Simulation summary

Task: estimate the vdW-DF2 result for sudovikovite (platinum(IV) selenide) (remark: doubtful: it includes the strain energy of another functional's geometry).
Answer: energy relative to the P21/c phase -112.9 meV/atom

Q: What does LDA give for C6N4 (ethenetetracarbonitrile) (Pm-3m)?
A: The energy relative to the P21/c phase is -779.6 meV/atom.

Task: estimate the rev-vdW-DF2 result for Cl (elemental chlorine) (C2/m).
Answer: energy relative to the P21/c phase 11.71 meV/atom